Simulation summary

With r²SCAN with HSE06 band edges, we obtain for B vacancy in B2AsP (space group P-4m2) (in the growth that favours it most) (remark: further charges may be stable) an E_f(q = 0, E_F = E_VBM) of 3.29 eV, an E_f(q = -1, E_F = E_VBM) of 4.14 eV, an E_f(q = -2, E_F = E_VBM) of 5.49 eV and an E_f(q = -3, E_F = E_VBM) of 7.45 eV.